DFT results

PBEsol predicts that Al8Cu3Ni2Co3 in Pmm2 has a heat of formation of -0.5 eV/atom. PBE+D2 predicts that ordered NbMoS2.5Se1.5 in P3m1 (remark: doubtful: it includes the strain energy of another functional's geometry) has a heat of formation of -0.9 eV/atom. MACE-MPA-0 (machine-learned potential) gives NiCoSi2 in P2_1 a heat of formation of -0.5 eV/atom. PET-OMat-S+D3(BJ) (machine-learned potential) predicts that tetragonal Na3PS4 has a heat of formation of -1.0 eV/atom. LDA gives ordered KMg0.5Zn0.5F3 in Fm-3m a heat of formation of -3.1 eV/atom. PBE+D3(BJ) gives Ga3AsP2 in Cc (remark: doubtful: it includes the strain energy of another functional's geometry) a heat of formation of -0.4 eV/atom. PBEsol gives ordered Ba0.5Sr0.5TiO3 in Cm a heat of formation of -3.2 eV/atom. RPBE gives WNbSi4 in C2/m (remark: doubtful: it includes the strain energy of another functional's geometry) a heat of formation of -0.4 eV/atom. rev-vdW-DF2 gives a sheet of HSnPO3 in Cc (1 layer) a heat of formation of -1.6 eV/atom. revPBE+D3(BJ) gives double perovskite Cs2AgSbCl6 in Fm-3m a heat of formation of -1.6 eV/atom. PET-MAD-S 1.6 (machine-learned potential) gives CsRbCaZnBr6 in F-43m a heat of formation of -1.9 eV/atom. MACE-MPA-0 (machine-learned potential) gives ordered Cd0.5Hg0.5Te0.25Se0.75 in P3m1 a heat of formation of -0.4 eV/atom. PBE+D3(BJ) predicts that zinc-blende GaAs in F-43m (remark: doubtful: it includes the strain energy of another functional's geometry) has a heat of formation of -0.3 eV/atom. As measured, it has a formation enthalpy of -17 kcal/mol (298 K). MACE-MPA-0+D3(BJ) (machine-learned potential) gives ordered HfS1.5Se0.5 in Cm a heat of formation of -1.6 eV/atom. PBE+rVV10L predicts that SnCuAg2 in Pmn2_1 (remark: doubtful: it includes the strain energy of another functional's geometry) has a heat of formation of 0.0 eV/atom. PBEsol predicts that TiZrHfGeO8 in P2 has a heat of formation of -3.0 eV/atom.